Compound	Space group	Functional	Remark	Mixing energy relative to La and Li in the Fm-3m structure [meV atom⁻¹]
tetragonal LaLi	P4/mmm, tetragonal	GGA-PBEsol	doubtful: the cell and its end members may not have kept one structure	169.8
Li3La	Pm-3m	GGA-PBEsol	doubtful: the cell and its end members may not have kept one structure	310.5